formula, symmetry, case, theory, remark, electron band mass [m0]
Al₂Ca₃O₆, I4/mmm, -, vdW-DF3-opt1, -, 0.56
NaTaOCl4, C2/m, "sheet, 2 layers", r2SCAN+rVV10, "doubtful: the cells may differ in a second way, such as a distortion that only some of them made, so their differences needn't come from the stated change", 0.99
Cs4TeHI, I4mm, -, WC, -, 0.35
NaH₃O₂, Pbca, "two-dimensional (2D) nanosheet, layer number N = 1", r2SCAN+D3(BJ)-ATM, -, 0.69
Zn₄CdSSe₄, I-4m2, -, LDA, -, 0.08
Mg₃Te₂Se, Immm, -, MS-B86bl, doubtful, 0.24
InHgTlBr₃Cl₃, P1, -, LAK, doubtful, 1.34
YSr₂SbO₆, R-3, -, PBEsol, -, 0.42
Ba₂GeO₂Te₂, P2₁/m, -, r²SCAN, -, 0.24
BaSr2CaO4, P4/mmm, -, LDA (VWN), -, 0.53
Zn₆Mg₂Cs₂AsP₅, Fmm2, -, r2SCAN-L, -, 0.26
Cd4As3P5, P1, -, mTASK, -, 0.66
AgZnCdAlS4, I-4, -, HSE06, -, 0.21
YScAl2O6, Pmn21, -, PBEsol, doubtful, 4.85
wolframite-type TaGaO₄, -, -, SOGGA, -, 0.90
In3Ga2P4Sb, Cm, -, PBEsol, -, 0.04